Simulation summary

r²SCAN gives the oxygen vacancy with 2 added hydrogen atoms near the interface of Al2O3 on As-terminated In0.5Ga0.5As(001) (1.0 Å into amorphous Al2O3 from interface 1, the upper As-terminated In0.5Ga0.5As(001) face against Al2O3) (remark: one site in one model; this method missed its lab check) an Al-H bond length, charge state 0 of 1.563 Å, a harmonic Al-H stretching-mode wavenumber (q = 0) of 1987 1/cm, an anharmonic Al–H stretching frequency, charge state 0 of 1926 1/cm, a harmonic Al-D stretching-mode wavenumber in the 0 charge state of 1430 1/cm and an anharmonic stretch wavenumber of the Al-D bond, charge 0 of 1399 1/cm.